Calculated properties

| Crystal | Space group | System | Functional | Remark | Result |
|---|---|---|---|---|---|
| tetragonal Ba5 Ga1 (1 1 0) surface | P4/mmm | t_film = 11.7 Å | HSE06 hybrid DFT | doubtful: it includes the strain energy of another functional's geometry | surface energy 0.32 J/m² |
| orthorhombic Cu2 Hg1 S4 Si1 | Pmn2₁ | - | DFT (PBEsol) | - | volume 18.7 Å³ per atom |
| orthorhombic Pb2 S3 Sn1 (1 0 0) surface | Immm | t_film = 8.3 Å | DFT-LDA | - | computed smallest direct gap 1.050 eV |
| Sc2FePt | P4/mmm | (110) surface, 6.7 Å film | HSE06 hybrid DFT | doubtful: it includes the strain energy of another functional's geometry | surface energy 0.98 J/m² |
| wurtzite-derived Mg2SbN3 | Cmc21 | (110) surface, 10.2 Å film | r2SCAN meta-GGA | - | surface energy 1.76 J/m² |
| triclinic Hg1 S2 Sn1 (1 0 0) surface | P1̄ | t_film = 3.7 Å | DFT (PBEsol) | - | density of states within about 0.2 eV of the Fermi level 0.258 states/eV per atom |
| trigonal Hf1 Mo1 N6 Zr4 | P3m1 | lead substituting for zirconium (site 1 of 4), sublattice concentration 1/16 | r2SCAN meta-GGA | - | substitution energy 5.91 eV |
| triclinic ordered LiCdInTe₂.₅Se₀.₅ | P1 | - | r2SCAN meta-GGA | - | formation energy -0.75 eV per atom |
| hexagonal Al1 La3 Ni1 S7 | P6₃ | - | optB88-vdW | not the ground state | largest spin moment on one atom 1.203 μB |
| monoclinic Al2 Cu2 Ni1 (0 1 0) surface | Cm | t_film = 5.3 Å | r2SCAN meta-GGA | doubtful | density of states within about 0.2 eV of the Fermi level 0.364 states/eV per atom |
| InS | R-3m | sheet, 3 layers | r²SCAN+D3(BJ)-ATM+SOC | - | ionization potential 6.20 eV |
| LaScAgGa | F-43m | (110) surface, 12.6 Å film | r²SCAN+SOC | - | work function 3.15 eV |